We ran r2SCAN+rVV10//rev-vdW-DF2 on cyclo[C(CH3)(SiI2)CHCHCHCH] adsorbed on Sc/Si-terminated ScSi(010) (axes c < a < b) (remark: the same calculation in rev-vdW-DF2 missed its lab check; a pose with a barely broken bond is lower; some starts fell apart, so it may be short-lived) and found that its formation energy (against CH4(g), SiH4(g), HI(g) and H2(g)) is 3.84 eV.

When the reaction MoCl5 → MoCl4* + Cl* at a full inhibitor layer of bis(dimethylamino)dimethylsilane (bound by SiMe2(NMe2)2 → SiC4H12N* + C2H6N*; 1.1 per nm²) on pristine TiN(100) (1.78 nm² cell, gas at 10 Pa) is calculated with transition-state theory on rev-vdW-DF2//r2SCAN+rVV10 (remark: not checked against measurements; from a constrained structure, not a true saddle; other bonds change too; with estimated vibrations), the log10 of the reverse rate constant in s⁻¹ (400 °C) is 13.1 and the log10 of the forward rate per site in s⁻¹, ignoring the reverse reaction (400 °C) is 4.1.

When gaseous CrO2Cl⁻ (triplet, anion of: chlorodioxochromium) is calculated with PBE0-D3(BJ)//ωB97X-D3(BJ) (remark: the singlet is spin-contaminated, so the true gap is probably about twice this), the electronic energy of the singlet relative to the triplet is 0.35 eV.

We ran binary-encounter-Bethe (BEB) theory on Hartree-Fock orbitals with an ωB97M-V threshold on gaseous SiF3(OMe) (name: trifluoro(methoxy)silane) (remark: not checked against measurements) and found that its total electron-impact ionization cross section at 200 eV is 7.69 Å², its total electron-impact ionization cross section at 500 eV is 4.99 Å² and its total electron-impact ionization cross section at 1000 eV is 3.15 Å².

We ran LAK on r2SCAN geometries on an O atom (bonded to 1 In and 2 Ga; 3.72 Å from the defect) at interstitial H (charge +1; as a hydroxyl; nearest metals Ga at 2.4 Å, Ga at 2.7 Å, In at 2.8 Å, Ga at 3.1 Å and Ga at 3.4 Å) in amorphous InGaZnO_x (In/Ga/Zn molar ratio 3/2/1) (remark: such values missed their lab check; a learned potential made the glass) and found that its quadrupole coupling C_Q of ¹⁷O is 4.98 MHz.

When the reaction Ru(CH2CHCH2)2(cod)(g) + 3 CH3CH2OH(g) → Ru(s) + 14/3 CH3CHCH2(g) + 3 CH3CHO(g) (cod: 1,5-cyclooctadiene) is calculated with ωB97M(2) with measured sublimation enthalpies (remark: the same calculation in ωB97M-V missed its lab check), the reaction enthalpy at 298 K is 1.35 eV.

When the reaction N-H* + Mo(C6H6)2 → N-Mo(C6H6)(C6H6·H)* on AlN(0001), with NH2 on three in four of the top Al atoms and NH3 on the rest (1.00 nm² cell) is calculated with r2SCAN+rVV10 (remark: this method missed its lab check on barriers; a lower path may exist; the polar slab has an unscreened field), the activation barrier (from the adsorbed state) is 3.54 eV.

We ran PBE0-D3(BJ) on the gas-phase reaction BiH2(SH) → BiH2 + SH (remark: not checked against measurements) and found that its bond dissociation enthalpy at 298 K is 228.6 kJ/mol and its reaction entropy at 298 K and 1 bar is 134 J/(mol K).

We ran scalar-relativistic r2SCAN on an isolated neutral Se–Lu atom pair (lowest electronic state found, classical scattering by the repulsive part of the potential, Se striking Lu at rest, by laboratory energy) (remark: not checked against measurements) and found that its nuclear stopping cross section (at 145 eV) is 295 eV Å², its nuclear stopping cross section (at 435 eV) is 563 eV Å², its nuclear stopping cross section (at 1451 eV) is 1050 eV Å² and its nuclear stopping cross section (at 4354 eV) is 1770 eV Å².

We ran LC-ωPBE-D3(BJ)/SMD//B3LYP-D4 on cleavage of the Si–O bond in Si(OSiH₃)₂(CH₃)-OSiH₃, a molecular model of low-k organosilicate glass, by aqueous H₂SO₄ (3 further explicit waters, etchant at 1 mol/L, its parts already together, associative path) (remark: this method missed its lab check; the change with temperature is unreliable) and found that its log10 of the Eyring rate per bond in s⁻¹ (80 °C, 1 mol/L of preassociated etchant) is -1.0 and its log10 of the Eyring rate per bond in s⁻¹ (160 °C, 1 mol/L of preassociated etchant) is -0.2.

We ran a collision-limit estimate on ωB97M(2)//PBE0-D3(BJ) with Lindemann falloff on the gas-phase reaction Al(CH3CH(CH2)CH3)2(EtCp) → Al(cyclo[C(CH2)CHCHCHCH])(CH3CH(CH2)CH3)2 + CH3 (remark: not checked against measurements) and found that its log10 of an upper bound on the rate constant in s⁻¹ (300 °C, in 100 Pa of N2) is -10.6.

When diffusion of the Sn_Ni-V_Ni complex in B31 nickel monosilicide (path: the lowest for long-range travel along one line) is calculated with DFT-PBEsol (remark: a rival form or path lies close; not checked against measurements), the migration barrier at a hydrostatic volume change of -1.5% is 2.455 eV, the migration barrier at a hydrostatic volume change of +1.5% is 2.334 eV, the migration barrier at -2% biaxial strain in the (001) plane is 2.699 eV, the migration barrier at +2% biaxial strain in the (001) plane is 2.053 eV, the migration barrier at -1% strain under uniaxial stress along [100] is 2.493 eV and the migration barrier at +1% strain under uniaxial stress along [100] is 2.316 eV.

When the Si vacancy in 4H-silicon carbide (4H polytype, quasi-cubic (k) Si site, charge +2, no free-carrier scattering, 1e20 defects/cm³, averaged over directions) is calculated with HSE06 (partly with r2SCAN force constants) + T-matrix and Boltzmann transport (remark: the same calculation in r2SCAN missed its lab check on dopants that give free carriers; the defect's scattering is probably a little low; the change in the bonds probably reaches beyond the atoms calculated; rough, as its electronic state depends on the k-points; a lower structure may have been missed; this charge state may not be the stable one), the lattice thermal conductivity at 200 K is 211 W/(m K), the lattice thermal conductivity at 400 K is 109 W/(m K) and the lattice thermal conductivity at 600 K is 79.0 W/(m K).

We ran ωB97M-V//ωB97X-D3(BJ) on gaseous GaMe(NH2)2 (name: diamido(methyl)gallium) and found that its vertical ionization energy is 8.98 eV.

When the reaction N-H* + MoO2Br2 → N-MoO2Br* + HBr at a full inhibitor layer of acetylacetone (enol) (bound by Hacac + NH2* → C5H7O2* + NH3; 3.4 per nm²) on a-Si₃N₄ with 4.3 NH₂/nm² and 4.3 NH/nm² (1.16 nm² cell, gas at 10 Pa) is calculated with transition-state theory on rev-vdW-DF2//r2SCAN+rVV10 (remark: not checked against measurements; a higher saddle may lie on the way; an unconfirmed saddle; its edge-sharing tetrahedra may be unusually reactive; one patch of a glass that a learned potential made; other bonds change too; the separated products may be too high; the slab has a lower form; with estimated vibrations), the log10 of the net rate per site in s⁻¹, ignoring competing reactions (250 °C) is -15.9, the log10 of the net rate per site in s⁻¹, ignoring competing reactions (400 °C) is -12.4 and the log10 of the net rate per site in s⁻¹, ignoring competing reactions (550 °C) is -10.2.

When the recoil ejection of OH from the surface of hydroxylated α-Al2O3(0001), with 15.3 bridging OH per nm² (kick along the outward normal to the group OH as a whole, which has 2 O-Al bonds to the surface and whose O lies 0.86 Å below the highest atom, 1.37 nm² cell at 0 K, one trajectory after a recoil of 8.56 eV) is calculated with r2SCAN molecular dynamics (remark: the fragment may still share charge with the slab where its flight was stopped), the largest displacement in the slab (as the OH comes clear) is 1.39 Å.

When the oxygen vacancy adjacent to an aluminum dopant on a gallium site in InGaZnO₄ (IGZO) [P2/m, no. 10] (with its cations ordered, on the O site with 1 Ga + 3 In neighbours at a mean 2.15 Å, net spin 0 μB at charge +2 and 1 μB at charge +1) is calculated with HISS (remark: one charge is never the lowest (negative U); the pair isn't bound at some charges; such barriers missed their lab check, and real ones can be far lower), the classical capture barrier from the configuration-coordinate curves (hole capture at charge +1) is 1.35 eV.

We ran DFT (LDA) on Ce-doped polar orthorhombic ZrO₂ (Pca2₁) with Ce on 12.5% of cation sites ((111) film at -2% biaxial strain, one quasi-random Zr28Ce4O64 cell, single domain, axis 1 the long one and 3 along the polarization as counted from fluorite) (remark: not checked against measurements) and found that its elastic constant C11 is 402 GPa, its elastic constant C22 is 404 GPa, its elastic constant C33 is 384 GPa, its elastic constant C23 is 152 GPa, its elastic constant C13 is 165 GPa and its elastic constant C12 is 184 GPa.

When the Mo/o-Hf₀.₅Zr₀.₅O₂/Mo stack in short circuit ((001)-oriented Pca2_1 film, (110)-oriented metal) (8 cation planes thick, ordered alloy, bcc Mo strained to fit the film, abrupt single-domain model, polarization counted from cubic fluorite, with Al in place of all the outermost cations and 1/2 O removed for each outermost cation at its top interface, polarized away from the top interface) is calculated with RPBE on r2SCAN+rVV10 geometries (remark: not checked against measurements), the shift of the top interface's electron barrier from the stoichiometric interface's is 1.04 eV.

When amorphous SiO₂ with 2.1 OSiMe3 and 2.1 OH per nm², with adsorbed O₃ (coverage 0.69 per nm², intact) is calculated with ωB97M-V//r2SCAN+rVV10 (remark: not checked against measurements; one small patch, and a learned potential made the glass; the surface is metastable, as it has a lower form; at best metastable, as a reacted form is lower in r2SCAN+rVV10), the adsorption energy (negative if bound) is -0.28 eV.

We ran RPBE//rev-vdW-DF2 on MoI on the (110) surface of molybdenum (remark: the same calculation in rev-vdW-DF2 missed its lab check; some starts fell apart, so it may be short-lived) and found that its formation energy (against Mo(s), HI(g) and H2(g)) is -0.97 eV.

We ran DFT-r2SCAN on interstitial tungsten in NbC (niobium monocarbide) [Fm3̄m, no. 225] (remark: not checked against measurements) and found that its solution energy (against bulk W) is 10.14 eV.

We ran optB86b-vdW on an R-type BN bilayer whose stacking order changes from Ab Bc to Ab Ca as one layer slides over the other (at +2% biaxial strain, sites lettered from the bottom, anions in capitals) (remark: not checked against measurements; sensitive to the choice of valence shells) and found that its interlayer binding energy is 23.66 meV/Å², its sliding barrier is 4.84 meV per unit cell, its sliding barrier per area is 0.852 meV/Å² and its peak interlayer shear stress is 287 MPa.

When gaseous [Sc(OSiMe3)3]2 is calculated with PBE0-D3(BJ), the dipole moment is 0.42 D, the HOMO energy is -7.57 eV, the calculated HOMO-LUMO gap is 6.66 eV, the zero-point energy is 1818.5 kJ/mol, the standard entropy at 298 K is 1306 J/(mol K) and the harmonic wavenumber of the strongest infrared band is 974 cm-1.